Simulation summary

- α-cristobalite SiO2(101) with 4.9 OCH3 per nm², recoil ejection of H from the surface, primary knock-on atom H in the topmost position, 1 H–C bond to the slab, directed along the normal toward vacuum, 1.63 nm² cell, 0 K: DFT-r2SCAN (remark: not checked against measurements) E_removal (neutral H to infinite separation, unrelaxed) 4.65 eV
- H-terminated Si(110) (one H per surface Si atom), recoil ejection of SiH from the surface, kick 50° from the outward normal at a random open azimuth to the group SiH as a whole, which has 3 Si-Si bonds to the surface and whose Si lies 1.22 Å below the highest atom, 1.25 nm² cell at 0 K: PBEsol on r2SCAN geometries (remark: the same calculation in r2SCAN missed its lab check on differences between elements' cohesive energies) frozen-fragment dissociation energy for loss of neutral SiH 7.33 eV
- β-Si3N4(0001) with 6.0 F and 6.0 NH per nm², recoil ejection of SiF from the surface, kick 25° from the outward normal at a random open azimuth to the group SiF as a whole, which has 3 Si-N bonds to the surface and whose Si lies 1.28 Å below the highest atom, 1.50 nm² cell at 0 K: RPBE on r2SCAN geometries (remark: not checked against measurements) frozen-fragment dissociation energy for loss of neutral SiF 11.87 eV
- initially adsorbate-free TiN(100) slab with Cl added at an areal density of 8.4 nm⁻², recoil ejection of Cl from the surface, primary knock-on atom Cl in the topmost position, 1 Cl–Ti bond to the slab, directed along the normal toward vacuum, 0.71 nm² cell, 0 K: RPBE on r2SCAN geometries (remark: not checked against measurements) E_removal (neutral Cl to infinite separation, unrelaxed) 2.96 eV
- clean (100) surface of Si0.5Ge0.5 with a p(2×2) arrangement of buckled dimers, recoil ejection of Si from the surface, kick along the outward normal to the Si atom, which has 2 Si-Ge and 1 Si-Si bonds to the surface and lies 0.90 Å below the highest atom, 1.22 nm² cell at 0 K: HSE06 on r2SCAN geometries (remark: not checked against measurements) E_removal (neutral Si to infinite separation, unrelaxed) 6.11 eV